Simulation summary

According to r²SCAN, Sr2Rh2Zn (Immm) has a rigidity modulus of 26 GPa and a Young's modulus of 70 GPa.